## ZrTi3Se8 [Cm]
PBEsol results
volume: 20.5 Å^3/atom